With TM, we obtain for rhombohedral C2TiV2 [No. 166] a V/N of 10.5 A^3/atom.
With rVV10, we obtain for trigonal Pt3SSe2Te3 [No. 156] a V/N of 23.6 A^3/atom.